Q: What does r²SCAN ΔSCF on HSE06 geometries give for a Ga atom (bonded to 4 N at 1.95 to 1.96 Å; 3.4 Å from the defect's centre; 4.2 Å into the Al0.25Ga0.75N from the interface at the Ga face (0001) of GaN) (the lower in binding energy of 2 such) at interstitial H (charge +1; 5.3 Å into the Al0.25Ga0.75N from the interface at the Ga face (0001) of GaN) in a stack of epitaxial Al<sub>0.25</sub>Ga<sub>0.75</sub>N constrained to the in-plane lattice of its GaN(0001) substrate (remark: atoms' shifts narrowly missed their lab check; one small model of the interface; the alloy is an ordered stand-in)?
A: The change in the same atom's Ga 2p binding energy on introducing the defect is 0.30 eV.

Task: estimate the r²SCAN ΔSCF result for the nearest metal to an H on metal at an O vacancy holding one H (charge -1; with two electrons trapped on metals) in Ga<sub>2</sub>O<sub>3</sub> (amorphous) (remark: not checked against measurements; a learned potential made the glass; without the cell's charged background, about 0.2 eV higher per unit of positive charge; some sites aren't minima in HSE06; some sites include a lasting rearrangement of the glass).
Answer: site-averaged Ga 2p CLS (24 Ga sites, site BE minus mean Ga BE in the defect-free film) -0.27 eV, minimum Ga 2p core-level shift (CLS) across 24 Ga sites, referenced to the mean Ga binding energy in the defect-free film -0.81 eV, highest gallium 2p binding-energy shift among the 24 sites occupied by gallium, with that element's mean in the defect-free film taken as zero 0.39 eV, ΔBE(Ga 2p) vs. the defect-free film's Ga mean, avg. of the 7 sites bonded to 3 O + 1 H -0.24 eV and ΔBE(Ga 2p) vs. the defect-free film's Ga mean, avg. of the 16 sites bonded to 4 O + 1 H -0.27 eV

Task: estimate the HSE06 ΔSCF on r²SCAN geometries result for a Ga atom (neighbours O at 1.84, 1.87, 1.87 and 1.89 Å; nearest metal Ga at 3.15 Å; 1.72 Å from the defect) at an O vacancy (charge +2; the missing O was bonded to 1 In and 2 Ga; nearest metals Ga at 1.7 Å, In at 2.4 Å, Ga at 2.9 Å, Ga at 3.0 Å and In at 3.4 Å) in amorphous phase of In-Ga-Zn-O with 3:2:1 cation stoichiometry (remark: not checked against measurements; a learned potential made the glass; includes a lasting rearrangement of the glass; without the cell's charged background, about 0.2 eV higher per unit of positive charge).
Answer: ΔBE(Ga 2p) relative to the Ga mean in the defect-free film 0.27 eV

Task: estimate the HSE06 ΔSCF on r²SCAN geometries result for a Ga atom (neighbours O at 1.80, 1.83, 1.84 and 2.00 Å; nearest metal Ga at 2.77 Å; 2.45 Å from the defect) at an O vacancy (charge +2; the missing O was bonded to 1 In and 2 Ga; nearest metals In at 2.2 Å, Ga at 2.4 Å, Ga at 2.8 Å, In at 2.9 Å and In at 3.4 Å) in non-crystalline In-Ga oxide of metal composition In:Ga = 1:1 (remark: not checked against measurements; a learned potential made the glass; includes a lasting rearrangement of the glass; without the cell's charged background, about 0.2 eV higher per unit of positive charge).
Answer: ΔBE(Ga 2p) relative to the Ga mean in the defect-free film 0.51 eV

Q: What does PBEsol ΔSCF on HSE06 geometries give for a Ga atom (bonded to 6 O at 1.88 to 2.11 Å; bonded to the added O; 5.4 Å into the amorphous InGaZnO4 from the interface) at interstitial O (charge -2; 6.4 Å into the amorphous InGaZnO4 from the interface) in a stack of amorphous Al2O3 on amorphous InGaZnO4 (remark: atoms' shifts narrowly missed their lab check; one small model of the interface; includes a wider rearrangement of the stack)?
A: The change in the same atom's Ga 2p binding energy on introducing the defect is -0.73 eV, the Ga 2p core-level shift in the initial-state approximation, with respect to the same atom in the absence of the defect is -0.80 eV and the final-state component of the Ga 2p CLS vs. the same atom in the defect-free cell is 0.07 eV.

Task: estimate the HSE06 ΔSCF on r²SCAN geometries result for a Ga atom (with a share of the trapped electrons; neighbours O at 1.84, 1.87 and 1.98 Å; nearest metal Ga at 2.43 Å; 1.54 Å from the defect) at an O vacancy holding one H (charge -1; as H on metal; the missing O was bonded to 3 Ga; nearest metals Ga at 1.5 Å, Ga at 1.5 Å, Ga at 1.8 Å, Ga at 3.3 Å and Ga at 3.5 Å) in non-crystalline Ga-Zn oxide of metal composition Ga:Zn = 5:1 (remark: not checked against measurements; a learned potential made the glass; metals trap two of the electrons; without the cell's charged background, about 0.2 eV higher per unit of positive charge).
Answer: ΔBE(Ga 2p) relative to the Ga mean in the defect-free film -0.43 eV

Task: estimate the HSE06 ΔSCF on r²SCAN geometries result for Ag on Zn's site next to Ga on Zn's site in wurtzite ZnO (P63mc) (charge 0, atom: Ga with 4 O at 1.82 to 1.88 Å, part of the defect) (remark: such values missed their lab check, which had only other elements).
Answer: Ga 2p core-level binding energy shift relative to substitutional Ga on the Zn site in charge state +1 -0.56 eV

Q: What does LAK ΔSCF on r²SCAN geometries give for a Ga atom (with a share of the trapped electrons; neighbours O at 1.85, 1.88 and 1.89 Å; nearest metal Zn at 2.45 Å; 4.6 Å from the defect) at interstitial H (charge -1; as a hydroxyl; nearest metals Zn at 2.6 Å, Zn at 2.7 Å, In at 3.0 Å, Ga at 3.5 Å and In at 3.8 Å) in a-InGaZnO<sub>4</sub> at a low density of 4.75 g/cm³ (remark: not checked against measurements; a learned potential made the glass; the structure isn't a minimum in HSE06; metals trap two of the electrons, and in HSE06 such forms are almost never as stable as charge +1; includes a lasting rearrangement of the glass; without the cell's charged background, about 0.2 eV higher per unit of positive charge)?
A: The ΔBE(Ga 2p) relative to the Ga mean in the defect-free film is -0.93 eV.